Calculated properties

| Crystal | Symmetry | Case | Theory | Remark | Result |
|---|---|---|---|---|---|
| Ti₄AlC₂S | P-6m2, hexagonal | (11-20) face, 7.8 Å thick | GAM | - | density of states within about 0.2 eV of the Fermi energy 0.611 states/eV per atom |
| NbMo₄ | I4/m, tetragonal | (100) face, 3.5 Å thick | HSE06 | - | density of states within about 0.2 eV of the Fermi energy 0.744 states/eV per atom |
| AgSn | I4/m, tetragonal | (100) face, 15.9 Å thick | r2SCAN+D3(BJ)-ATM | - | density of states within about 0.2 eV of the Fermi energy 0.409 states/eV per atom |
| Pd₂Au₃CuSn₆ | C2/m, monoclinic | (110) face, 4.1 Å thick | HSE06 | - | density of states within about 0.2 eV of the Fermi energy 0.429 states/eV per atom |
| CeCoGe₃ | I4mm, tetragonal | (100) face, 10.6 Å thick | optPBE-vdW | doubtful | density of states within about 0.2 eV of the Fermi energy 1.511 states/eV per atom |
| In₅P₂Sb₃ | Immm, orthorhombic | (010) face, 5.8 Å thick | r2SCAN | - | density of states within about 0.2 eV of the Fermi energy 0.541 states/eV per atom |
| Au₃AgIn₅ | I-4m2, tetragonal | (100) face, 4.6 Å thick | HSE06 | - | density of states within about 0.2 eV of the Fermi energy 0.302 states/eV per atom |
| silver monofluoride | P6₃/mmc, hexagonal | (10-10) face, 13.2 Å thick | PBEsol | - | density of states within about 0.2 eV of the Fermi energy 0.138 states/eV per atom |
| Au5Sn4 | I4/m | (001) surface, 8.1 Å film | r2SCAN | doubtful | density of states within about 0.2 eV of the Fermi energy 0.392 states/eV per atom |
| LaCu₂GaGe | P4/nmm, tetragonal | (100) face, 8.4 Å thick | PBEsol | - | density of states within about 0.2 eV of the Fermi energy 0.764 states/eV per atom |
| Sc₃Au₂Cu | P4/mmm, tetragonal | - | rev-vdW-DF2 | - | density of states within about 0.2 eV of the Fermi energy 0.767 states/eV per atom |
| TiTaPtAl3 | Amm2 | - | HSE06 | - | density of states within about 0.2 eV of the Fermi energy 0.295 states/eV per atom |
| Pt₄Cu₅ | I4/mmm, tetragonal | (100) face, 15.8 Å thick | HSE06 | - | density of states within about 0.2 eV of the Fermi energy 0.429 states/eV per atom |
| YPt2In | P21/m | - | r2SCAN+SOC | doubtful | density of states within about 0.2 eV of the Fermi energy 0.504 states/eV per atom |
| ScPd₄As₂ | P4₂/mnm, tetragonal | (001) face, 6.0 Å thick | LDA | - | density of states within about 0.2 eV of the Fermi energy 0.656 states/eV per atom |
| Hf3NbCN2 | I4mm | (100) surface, 6.7 Å film | PBEsol | - | density of states within about 0.2 eV of the Fermi energy 0.466 states/eV per atom |
| ScZr₂N₃ | - | (10-10) slab, ~11 Å thick ({211} of the parent cubic lattice), outermost N replaced by O | BEEF-vdW | - | density of states within about 0.2 eV of the Fermi energy 0.376 states/eV per atom |
| Pt₄ZnAl₃ | I4/mmm, tetragonal | - | HSE06 | - | density of states within about 0.2 eV of the Fermi energy 0.255 states/eV per atom |
| Mg₃RhPt₂In₃ | P-62m, hexagonal | - | HSE12 | - | density of states within about 0.2 eV of the Fermi energy 0.376 states/eV per atom |
| CaZnSi | P6₃/mmc, hexagonal | - | optB86b-vdW | - | density of states within about 0.2 eV of the Fermi energy 0.255 states/eV per atom |
| BaRh₂Zn₂ | I4/mmm, tetragonal | (100) face, 11.2 Å thick | r2SCAN+SOC | doubtful | density of states within about 0.2 eV of the Fermi energy 0.605 states/eV per atom |
| Y₃ZnGa₂ | P4/mmm, tetragonal | (110) face, 5.0 Å thick | r2SCAN | doubtful | density of states within about 0.2 eV of the Fermi energy 0.950 states/eV per atom |
| V₃CoNi₂ | P4/mmm, tetragonal | (110) face, 7.1 Å thick | r2SCAN+rVV10 | - | density of states within about 0.2 eV of the Fermi energy 1.312 states/eV per atom |
| Ti₃TaMn₂ | - | (101) slab, ≈11-Å-thick layer with the outermost Mn substituted by Cr, indices in the ordered crystal's lattice basis | PBEsol | - | density of states within about 0.2 eV of the Fermi energy 0.958 states/eV per atom; degree of spin polarisation around EF -6.36 %; maximum atom-resolved spin moment 2.719 Bohr magnetons |
| YHfSb | P4/nmm, tetragonal | - | r2SCAN+rVV10 | - | density of states within about 0.2 eV of the Fermi energy 0.754 states/eV per atom |
| InGa₃N₂Sb₂ | Cm, monoclinic | - | v2-sregTM | - | density of states within about 0.2 eV of the Fermi energy 0.132 states/eV per atom |
| Ba₂PtAuAl₄ | - | (010) slab, ≈8-Å-thick layer with the outermost Al substituted by In, indices in the ordered crystal's lattice basis | r2SCAN | - | density of states within about 0.2 eV of the Fermi energy 0.693 states/eV per atom |
| Zr2NbBi | P4/mmm | (110) surface, 10.4 Å film | r2SCAN | - | density of states within about 0.2 eV of the Fermi energy 0.792 states/eV per atom |
| TiTaMo2 | Cmcm | - | LDA | - | density of states within about 0.2 eV of the Fermi energy 1.256 states/eV per atom |
| lutetium dodecaboride | Fm-3m, cubic | (001) face, 3.7 Å thick | rev-vdW-DF2 | - | density of states within about 0.2 eV of the Fermi energy 0.345 states/eV per atom |
| MnAl₃ | P4₂/mnm, tetragonal | (100) face, 12.4 Å thick | PBEsol | - | density of states within about 0.2 eV of the Fermi energy 0.524 states/eV per atom; degree of spin polarisation around EF 29.75 %; maximum atom-resolved spin moment 2.457 Bohr magnetons |
| magnesium germanide | P-62m, hexagonal | (10-10) face, 6.2 Å thick | r2SCAN | doubtful | density of states within about 0.2 eV of the Fermi energy 0.543 states/eV per atom |